| crystal | symmetry | method | field gradient Vzz (La) [×10²¹ V/m²] | field gradient's asymmetry (La) | quadrupole coupling size (La) [MHz] | highest NQR line (La) [MHz] |
|---|---|---|---|---|---|---|
| LaNi4Sn6 | Fmm2 | r2SCAN meta-GGA | 8.56 | 0.22 | 42.6 | 9.09 |